Simulation summary

With LDA, we obtain for CdP4 (cadmium tetraphosphide) (P2_1/c, monoclinic) an energy of formation of -0.08 eV per atom.

With GGA-PBEsol, we obtain for Cs2CuAsBr6 (Fm-3m) an energy of formation of -1.23 eV per atom.

Calculations on Mg2InAl3O8 (R-3m) with SevenNet-l3i5 (machine-learned potential) yield an energy of formation of -2.65 eV per atom.

Calculations on RbSnI3 (rubidium tin iodide) (Pm-3m, cubic) with r²SCAN yield an energy of formation of -1.11 eV per atom.

Measurements on LaAlO3 (perovskite, R-3c) find a formation enthalpy of -3.7345 eV/atom (298 K). With SevenNet-l3i5 (machine-learned potential), we obtain for LaAlO3 (LAO) (Imma, orthorhombic) an energy of formation of -3.31 eV per atom.

Calculations on Ca3SnSe4 (Pmmm) with MACE-MPA-0 (machine-learned potential) yield an energy of formation of -1.62 eV per atom.

Calculations on Er4FeGa12 (Im-3m) with GGA-PBE yield an energy of formation of -0.51 eV per atom.

With GGA-PBEsol, we obtain for CuAuBr2 (R-3m, rhombohedral) an energy of formation of -0.02 eV per atom.